Simulation summary

With r2SCAN meta-GGA, we obtain for a Si vacancy with added 3 H near the interface of SiO2 on the polar faces of 4H-SiC (3.2 Å from the SiO2/4H-SiC(0001) Si-face interface (interface 1), on the 4H-SiC side) (remark: one site in one model; the defect moves or rebonds away from this site; not checked against measurements) a binding energy (positive if bound) relative to 3 free H atoms (charge 0 before and after) of 12.41 eV and a binding energy (positive if bound) relative to 3 free H atoms (Fermi level at the VBM of 4H-SiC) of 10.03 eV.
With HSE06 hybrid DFT, we obtain for In vacancy with 3 added H atoms near the amorphous HfO2/amorphous In3GaZn2O8 interface (3.2 Å deep in a-In3GaZn2O8, measured from interface 1) (remark: one site in one model; includes a wider rearrangement of the stack; a broken-symmetry spin state; not checked against measurements) a binding energy (positive if bound) relative to 3 free H atoms (charge +2 before and after) of 13.31 eV and a binding energy (positive if bound) relative to 3 free H atoms (Fermi level at the VBM of amorphous In3GaZn2O8) of 13.31 eV.
Calculations on an In vacancy with added 3 H near the interface of amorphous Al2O3 on amorphous In3GaZn2O8 (2.3 Å into the amorphous In3GaZn2O8 from interface 1) with HISS (remark: one site in one model; includes a wider rearrangement of the stack; not checked against measurements) yield a binding energy (positive if bound) relative to 3 free H atoms (charge +2 before and after) of 13.94 eV, a binding energy (positive if bound) relative to 3 free H atoms (Fermi level at the VBM of amorphous In3GaZn2O8) of 16.12 eV and a binding energy (positive if bound) relative to 3 free H atoms (Fermi level at the CBM of amorphous In3GaZn2O8) of 11.50 eV.
Calculations on a Ga vacancy with added 3 H near the interface of amorphous HfO2 on amorphous InGa3Zn2O8 (3.0 Å into the amorphous InGa3Zn2O8 from interface 1) with HSE06 hybrid DFT (remark: one site in one model; includes a wider rearrangement of the stack; not checked against measurements) yield a binding energy (positive if bound) relative to 3 free H atoms (charge 0 before and after) of 12.12 eV, a binding energy (positive if bound) relative to 3 free H atoms (Fermi level at mid-gap of amorphous InGa3Zn2O8) of 12.59 eV and a binding energy (positive if bound) relative to 3 free H atoms (Fermi level at the CBM of amorphous InGa3Zn2O8) of 10.15 eV.